DFT results

## HfMg₃Sc₄ (P4/mmm), neutral scandium vacancy defect (Vac_Sc) (next to 8 Mg and 4 Sc), 32-atom cell
r2SCAN+D3(BJ)-ATM results
DOS within ~0.4 eV of EF: 1.011 states/eV per atom

## FeMnNi₇Pt₂ (Cm)
DFT (LDA) results
DOS within ~0.4 eV of EF: 1.347 states/eV per atom
spin polarisation near the Fermi level: -30.65 %
largest atomic spin magnetic moment: 3.080 Bohr magnetons

## La3InO3 (C2/m)
rev-vdW-DF2 results
remark: doubtful
DOS within ~0.4 eV of EF: 0.311 states/eV per atom

## GaNiRu₂Sc₄ (R3̄m), gallium-site aluminum (Al_Ga), 1 in 4
hybrid DFT (HSE06) results
DOS within ~0.4 eV of EF: 0.372 states/eV per atom

## NbNi₂V₅ (P4̄m2)
SOGGA results
DOS within ~0.4 eV of EF: 1.301 states/eV per atom
alloy formation enthalpy from the Pm3̄n parent compounds V₃Ni and Nb₃Ni: 30.99 meV atom⁻¹

## Ge₄N₃Sc₁₀ (I4/mmm)
DFT (LDA) results
DOS within ~0.4 eV of EF: 0.611 states/eV per atom

## Bi₄PdRh (P4/mmm), bismuth-site cadmium (Cd_Bi), 1 in 16
r2SCAN+rVV10+SOC results
DOS within ~0.4 eV of EF: 0.501 states/eV per atom

## CSi₂Ti₆ (P6̄2m)
WC results
DOS within ~0.4 eV of EF: 0.564 states/eV per atom